| crystal | space group | case | method | remark | maximum zone-center phonon frequency (no LO-TO splitting) [cm⁻¹] |
|---|---|---|---|---|---|
| ordered AlP$_{0.75}$As$_{0.25}$ | P-4m2 | +2% equibiaxial strain in (001), other strain components zero | MACE-MPA-0 (machine-learned potential) | without LO-TO splitting | 430 |
| Sr$_3$SSe$_2$ | P-3m1 | - | HISS | without LO-TO splitting | 240 |
| Lu$_2$IClBr$_4$ | P1 | in the unit cell of In$_2$IClBr$_4$ | HSE06+D3(BJ) | without LO-TO splitting | 252 |
| InGeTe2 | R-3m | +3% biaxial strain in the (0001) plane, other dimensions held | DFT (r2SCAN) | without LO-TO splitting | 133 |